Simulation summary

compound	symmetry	case	method	remark	result
WS₂ doped to 10^20.7 cm⁻³ with niobium and grown at 1100 °C with the anion chemical potential a fraction 0.7 of the way from the anion-poor to the anion-rich limit	-	-	VASP (PBEsol)	-	log10 of the holes per cm³ 20.70; log10 of the solubility per cm³ 20.87; supersaturation -0.139 eV
PbYBiO6	P312	-	r²SCAN	-	energy of formation -1.74 eV/atom
LiMg₆Zn₂ScO₁₀	C2/m	-	r²SCAN	-	net moment 0.00 μB/atom
Ni₇Sb₂	C2/m	(310) surface	learned potential, on a structure that it relaxed and DFT didn't	-	adsorption energy of C by a learned potential, which relaxed the structure 1.99 eV; adsorption energy of O by a learned potential, which relaxed the structure 0.21 eV; adsorption energy of C less that of O by a learned potential, which relaxed the structure 1.77 eV
CsPt₂	Cmmm	(112) surface	PBE	-	surface energy 0.41 J/m2
crystal of GeO₂ with aluminum doping of 10^15 per cm³, thermally annealed at 950 °C following 950 °C growth at anion share 1 under hydrogen at 10^0 bar	-	-	HSE (33% exact exchange) defect energies in mass-action equations	hydrogen from H2 or its compound with the anion, whichever gives it the lower chemical potential	Fermi level at 300 K 0.510 eV; supersaturation -1.63 eV
1.5-micrometre layer of AlGa₃As₃P containing 1 × 10¹⁵ dopant atoms per cubic centimetre	-	-	golden-rule ionisation rates on PBE orbitals with energies matched to HSE06	-	electrons' ionisation threshold 3.18 eV
AcPd	Fm3̄m	(100) surface	PBE	-	work function 3.07 eV
Ag₃NbS₄	I4̄2m	-	r²SCAN	-	energy of formation -0.55 eV/atom
TcFeAl₄	F222	-	r²SCAN	-	energy of formation -0.35 eV/atom
RhSn	P2₁3	(110) surface	r²SCAN	-	work function 4.65 eV
InHfS₂	R3̄m	-	r²SCAN	-	density 6.04 g/cm³; energy above competing phases 49 meV/atom; cohesive energy 4.97 eV/atom; states at Fermi level 0.40 per eV per atom
CaZrS3	R-3	ion: Ca, by: vacancy, directions: 3	r²SCAN (on a learned potential's structures, which DFT didn't relax again where its forces were small, with any size correction from that potential's own relaxations)	-	migration barrier for Ca by vacancies in all three directions 1.34 eV
NdCuOSe	P4/nmm	(102) surface	r²SCAN	4f levels left out	ionization energy 3.83 eV
ordered Ga₀.₇₅Al₀.₂₅Se	P3m1	-	r²SCAN+rVV10	-	volume 24.6 Å³/atom
anion-first junction between In₂PAs and underlying AlGaSb₂ held at −1.8% strain	-	-	our DFT code (r²SCAN)	positive if it keeps its carrier in the second material	valence band offset 0.552 eV; conduction band offset -0.613 eV
RaSeS	C2/m	-	HSE06	-	calculated band gap 2.03 eV
NaTa₃N₄	P3̄m1	(0001) surface, another cut	PBE	-	surface energy 1.40 J/m2
KMo2As2	I4/mmm	no spin	r²SCAN+rVV10	-	volume 21.8 Å³/atom
LiMo₂Ni₆	Immm	-	r²SCAN	-	density 8.65 g/cm³; energy above competing phases 82 meV/atom; cohesive energy 4.49 eV/atom; states at Fermi level 0.67 per eV per atom
Sr₂Ir₅B₄	Fmmm	(010) surface	RPBE	-	adsorption energy of N by RPBE -0.83 eV
Na₂PO₃	C2/m	-	HSE06	-	calculated least direct gap 6.64 eV
Cu₂HfBr₆	R3̄	(011̄2) surface	r²SCAN+D4	-	surface energy 0.11 J/m2
PbLu₃V₄O₁₆	Amm2	-	r²SCAN	-	net moment 0.00 μB/atom
Rh₂Pb₃	P3̄m1	(0001) surface	r²SCAN+rVV10	-	surface energy 0.59 J/m2
zinc metal (Zn)	P3̄m1	-	r²SCAN	-	net moment 0.00 μB/atom
RbInCl₂F₂	P4/mmm	-	r²SCAN+rVV10	-	mean electron mass 0.42 m_e
barium silicide (BaSi₂)	P6/mmm	(0001) surface, another cut	PBE	-	work function 2.14 eV
LuOAt	P4/nmm	(001) surface	r²SCAN+rVV10	-	semilocal ionisation energy 5.53 eV; semilocal electron affinity 2.64 eV
zinc phosphorus triselenide (Zn₂P₂Se₆)	R3̄	-	HSE06+D3	-	calculated least direct gap 2.63 eV; density 5.13 g/cm³; energy above competing phases -33 meV/atom
RhPb2	I4/mcm	(110) surface, another cut	PBE	-	surface energy 0.48 J/m2
LiTi₂S₄	P3m1	-	vdW-DF-cx	-	net moment 0.00 μB/atom